First-principles data

Li4Cl3Br (No. 12), neutral interstitial Br (Br_i), under +3% of biaxial strain in the (001) plane ({311} on the underlying cubic axes), 32-atom cell, from the pure elements
functional: DFT-PBEsol
energy of formation: 2.30 eV

Zn5MgO6 (No. 156), neutral O vacancy (V_O) (site 1 of 6), 36-atom cell, from the pure elements
functional: DFT-r2SCAN
remark: doubtful: it includes the strain energy of another functional's geometry
energy of formation: 4.21 eV

SiGe (No. 45), neutral interstitial Ge (Ge_i), 32-atom cell, Si-rich
functional: PET-OMAD-S (machine-learned potential)
energy of formation: 2.33 eV

rutile MgF2, neutral Mg vacancy (V_Mg), 24-atom cell, F-rich
functional: SevenNet-0 (machine-learned potential)
energy of formation: 1.77 eV